First-principles data

[PBE0@PBE] HfSnO4 in #65, +2% [010] uniaxial strain: computed band gap = 4.85 eV